DFT results

With r2SCAN, we obtain for Al3OsGd3Ge2 (P-62m) an absorption cross section per unit volume of a small sphere in water from 400 to 700 nm of 8.9 μm²/μm³ and an absorption cross section per unit volume of a small sphere in water from 700 to 1350 nm of 3.2 μm²/μm³. Calculations on Rh6RuV3 (P21/m) with r2SCAN yield a site-projected magnetic moment of Ru of -0.17 Bohr magnetons. Calculations on PbSr5Te6 (C2/m) with HSE06 yield a calculated bandgap energy of 2.7 eV. With r2SCAN, we obtain for Cu2PtIr (R-3m) an optical dielectric constant (real part, 633 nm) of -13 and an absorptive part ε2 of the complex permittivity for 633 nm light of 20.